According to B3LYP-D4/C-PCM, Si-Si bond cleavage in SiH(OSiH3)(SiH3)-SiH3 (a cluster model of the native oxide on silicon) by HF2⁻ in aqueous solution (3 additional explicit water molecules, 1 M etchant, associative mechanism) (remark: this method missed its lab check) has a Gibbs free energy increase at 25 °C between the two points that define the ωB97M-V barrier of 90.1 kJ/mol.

At the r²SCAN level, an additional platinum atom in the amorphous W50Si20N30 matrix (relaxation started from the biggest holes in the network, averaged over sites) (remark: this method missed its lab check; a learned potential made the glass; single hops understate the barrier to diffusion) shows a minimum migration energy for one hop of 1.55 eV and a saddle-point energy of the lowest-barrier hop relative to bulk Pt of 1.41 eV.

According to optB88-vdW//rev-vdW-DF2, SiH2I2* dissociation into SiHI2* and H* on the Si-terminated (112) surface of tetragonal MoSi2 with 8.1 preadsorbed Cl atoms per nm² (surface cell area 1.24 nm²) (remark: the same calculation in rev-vdW-DF2 missed its lab check on clean surfaces' barriers; the surface itself rearranges; the layer has a lower arrangement that the search missed; the layer rearranges into a higher form than its reference, and a lower one may exist; may include a further rebuilding of the surface) has a barrier height from the adsorbed reactant to the transition state of 2.39 eV.

According to r2SCAN on HSE06 geometries, Y on Al's site next to Zn on Al's site in alpha-Al2O3 (space group R-3c) (charge +1, spin 1, about C1 symmetry, nucleus: O with 2 Al at 1.89 to 1.91 Å, 1 Zn at 2.05 Å and 1 Y at 2.12 Å, 2.61 Å from the atom with the most spin) (remark: the sign means little, as η is near 1) has a ¹⁷O NQCC of -3.38 MHz.

At the HSE06 level, V_O defect in amorphous Ga-Zn oxide, Ga/Zn = 1/2 (O environment 1Ga + 2Zn, 8-site mean, EF at the conduction band edge, with respect to ½O2) (remark: a learned potential made the glass; not checked against measurements) shows a defect formation energy E^f[X^q] for q = +2 of 4.16 eV.

According to DD-r2SCAN, the complex formed by a vacancy on the C sublattice and a F-for-C substitution in 4H-silicon carbide (space group P6_3mc) (C_k–C_k site pair, M(q = 0) = 1 μ_B, M(q = -1) = 0 μ_B) (remark: the carrier changes its orbital on the way; one vibration describes it poorly; such barriers missed their lab check, and real ones can be far lower) has a Marcus barrier for hole capture in charge state -1 of 1.12 eV.

According to optB86b-vdW on r2SCAN geometries, vacancy-assisted Ga migration in iridium monosilicide (space group Pnma) (Si-site species + V_Si pair, cell setting with b < a < c) (remark: not checked against measurements) has a solute–vacancy binding enthalpy at 0 K (positive when the pair is bound) of 0.13 eV.

According to harmonic transition-state theory on r2SCAN+rVV10//rev-vdW-DF2, the surface reaction SiH2I2(ads) → SiHI2(ads) + H(ads) on Co/Si-terminated CoSi(100) initially covered with CO at 3.4 per nm² (surface cell area 1.17 nm²) (remark: the same calculation in rev-vdW-DF2 missed its lab check on clean surfaces' barriers; an adsorbed state may be short-lived; the slab's lower magnetic state isn't used) has a decadic logarithm of the forward rate coefficient in s⁻¹ at 200 °C of 10.7, a decadic logarithm of the forward rate coefficient in s⁻¹ at 300 °C of 11.1 and a decadic logarithm of the forward rate coefficient in s⁻¹ at 400 °C of 11.5.

According to BEEF-vdW on rescaled rev-vdW-DF2 geometries, H_Ni in NiAl(100) (Al-terminated, site depth 1.4 Å) (H at the side of the vacancy, vacancy formation included) (remark: the same calculation in rev-vdW-DF2 missed its lab check on pure metals; metastable, as the impurity lies lower away from the site; reference state: run without spin, though it may be magnetic) has an E_segr from a like site at 4.3 Å depth to this site (negative if exothermic) of -0.29 eV.

According to DD-PBE0 on HSE06 geometries, Ag on In's site in bixbyite In2O3 (space group Ia-3) (charge -1, spin 1/2, on the In site with 6 O at a mean 2.19 Å, about C2 symmetry, nucleus: O with 1 Ag at 2.12 Å and 3 In at 2.15 to 2.20 Å, 2.12 Å from the atom with the most spin, mean of 2 alike) has an a_iso(¹⁷O) of -60.5 MHz, an axial component of the ¹⁷O hyperfine tensor, (A∥ − A_iso)/2 of -22.8 MHz and a Voronoi spin population of the atom of 0.135 electrons.

At the RPBE level, La diffusion along the coincident-site Rh(111)/Al2O3(0001) heterointerface (Al-terminated α-Al2O3) (3:1 surface unit cells, twist angle 30°, in-plane strain in Al2O3 of -2.2% and -2.2%) (remark: the same calculation in r2SCAN missed its lab check; an idealized interface; the cell's two interfaces act on each other across the thin layer) shows a substitutional lanthanum energy relative to the most stable lanthanum state there of 0.61 eV and an energy of substitutional La paired with an Rh-site vacancy, relative to the lowest-energy La state there of 0.00 eV.

At the rev-vdW-DF2 level, subsurface O interstitial in Ru(10-11) (least tightly bound of 10 adsorbed O per cell (15.1 per nm²), incorporated at its most favorable site up to 2.15 Å into the slab, with the others kept on the surface) shows a wavenumber ν̃ of the lowest of three localised oxygen vibrations in a static lattice of 550 cm-1, an intermediate frequency among the three frozen-host vibrational modes of the oxygen atom of 581 cm-1 and an O local vibrational mode (LVM) frequency, highest of three, host frozen of 676 cm-1.

According to LC-ωPBE-D3(BJ)/SMD//B3LYP-D4, hydrolytic Si–N scission mediated by aqueous H3PO4 in a Si(NH2)3-NHSiH3 cluster representing silicon nitride (3 additional explicit water molecules, 1 M etchant, associative mechanism) (remark: this method missed its lab check; the change with temperature is unreliable; probably overstates the barrier, as another protonated group would leave first; a lower path may exist; ωB97M-V's Si-N barriers are far below those from measured etch rates) has a log10 of the Eyring rate constant per bond (s⁻¹) at 80 °C and 1 M etchant of 7.1 and a log10 of the Eyring rate constant per bond (s⁻¹) at 160 °C and 1 M etchant of 8.4.

According to r²SCAN, C migration by the interstitial mechanism in Ru2Al3 (space group I4/mmm) (at the highest saddle for diffusion in three dimensions, C next to 1 Ru and 3 Al) has a ħω of C (softer of two modes perpendicular to the path, fixed host) of 54 meV and a higher vibrational energy ħω of C perpendicular to the migration path (host atoms fixed) of 108 meV.

At the r2SCAN+rVV10 on rev-vdW-DF2 geometries level, an ordered monolayer of the thiol C6H5F9S (R-SH → RS* + H*, R = 1H,1H,2H,2H-perfluorohexyl, H* on a surface anion) on uncoated AlN(10-10) substrate (molecules packed at 3.24 per nm², 1 to a cell) (remark: this kind of calculation missed its lab check; such changes were mostly too negative) shows a Φ_coated − Φ_uncoated (step in E_vac at zero band bending) of 0.66 eV.

At the r²SCAN level, the complex formed by an Y-for-Ge substitution and an Y-for-Ge substitution in α-quartz germania (charge state 0) (remark: such values missed their lab check) shows an O 1s BE shift vs. defect-free bulk in the initial-state approximation (single atom 4.1 Å from the defect centre, higher-valued of 2 environments at this distance) of -1.60 eV and a Ge 2p binding energy shift relative to defect-free bulk in the initial-state approximation (single atom 4.9 Å from the defect centre) of 0.24 eV.

According to rev-vdW-DF2 on r2SCAN+rVV10 geometries, the reaction Si-O + H2S → Si-SH + H-O of one molecule with one Si-O bond in amorphous carbon-doped silicon oxide (SiCOH) with a methyl/Si molar ratio of unity (represented by Si22C22O33H66) (averaged over 3 representative bonds) (remark: barely checked against measurements; the glass is a bond-switching model; probably about 0.2 eV too low, to judge by coupled cluster on molecules; at some sites a higher saddle may lie on the way) has a relative TS energy ΔETS (w.r.t. the gas-phase reactant and guest-free glass) of 1.69 eV and an Ea (from the molecule's lowest state next to the bond) of 1.96 eV.

According to HSE06 + one-dimensional multiphonon theory, the complex formed by H in an interstitial position and a Fe-for-Ga substitution in wurtzite gallium nitride (net spin moment: 5 μB for charge +1, 4 μB for charge 0, metastable defect configuration for charge 0) (remark: a lower electronic state was found; from an extrapolated curve; other routes probably dominate; such values missed their lab check badly, and real capture can be far faster) has a direct NMP electron capture cross section, 300 K, charge state +1 of 5.7e-16 cm², a direct NMP electron capture cross section, 150 K, charge state +1 of 3.8e-16 cm², a direct NMP electron capture cross section, 450 K, charge state +1 of 8.7e-16 cm², a direct multiphonon electron capture coefficient at room temperature for the defect in charge state +1 of 1.5e-08 cm³/s and an Eσ for electron capture near 300 K, initial charge state q = +1 of 0.03 eV.

According to r2SCAN+rVV10, a Bi cluster of 5 atoms on the Si(111) surface, each top Si site bearing a single CH3 (lowest in energy among the heaped or upright isomers) has a minimum Bi–Bi distance within the cluster of 2.96 angstrom, a shortest distance to a surface H atom of 3.26 angstrom, a Bader charge transfer from the cluster to the support (positive when the cluster loses electrons) of 0.07 e, a cluster net spin magnetic moment from Hirshfeld analysis of 0.9 Bohr magnetons and an adhesion energy of the cluster to the support, without cluster relaxation energy (positive = attractive) of 0.56 eV.

According to transition-state theory on r2SCAN+rVV10, a single H adatom on bare CoSi2(111), ending in a Si-Co-Si trilayer (remark: this method missed its lab check on barriers) has a rate constant k_hop(25 °C) per path, easiest direction of 59000 s⁻¹, a rate constant k_hop(100 °C) per path, easiest direction of 2.9e+06 s⁻¹, a rate constant k_hop(250 °C) per path, easiest direction of 2.6e+08 s⁻¹ and a rate constant k_hop(400 °C) per path, easiest direction of 3.3e+09 s⁻¹.

According to rev-vdW-DF2, the reaction Ir(CH2CHCHCH2)(Cp)* → Ir(Cp)* + CH2CHCHCH2* on Ir(211) precovered with 7.7 O per nm² (1.82 nm² cell) has an Ir-C bond length in the transition state (breaking bond) of 2.69 angstrom, a magnitude of the TS imaginary frequency with the slab atoms held fixed of 82 cm-1, a net Bader charge of the adsorbate at the transition state of 0.66 e and a zero-point energy contribution to the forward activation barrier of -0.01 eV.

According to PBEsol, the band of the O-H stretch of hydrogen-bonded OH bonded to Si (the higher in wavenumber of 2 such; 2 modes per cell) at the reacting site after the step O-H* + Hf(NMe2)4 → O-Hf(NMe2)3* + HNMe2 on (0001)-oriented β-Si3N4 with 6.0 OH and 6.0 NH surface species per nm² (cell area 1.5 nm²) (remark: the product may have lower forms) has a mean bond length ⟨r⟩ of the stretching bonds of 1.001 angstrom.

At the optB86b-vdW on r2SCAN geometries level, a W-for-vanadium substitution in vanadium aluminum carbide (space group P6_3/mmc) (remark: not checked against measurements) shows a W impurity formation energy, referenced to bulk W and bulk V of 0.79 eV.

According to r²SCAN, the complex formed by a F-for-S substitution and a C-for-S substitution in 2H-molybdenum disulphide (space group P6_3/mmc) (2H polytype, at the measured lattice, charge -1, Cs symmetry, atom: the defect's F, with 3 Mo and 1 C as neighbours) has a largest wavenumber from the one-atom partial Hessian (rest of the lattice frozen) of 372 cm-1, a middle principal Einstein frequency of the atom with the rest of the lattice held fixed of 203 cm-1 and an Einstein-oscillator wavenumber ν̃_E for one atom vibrating along its axis of smallest force constant in an otherwise rigid lattice of 196 cm-1.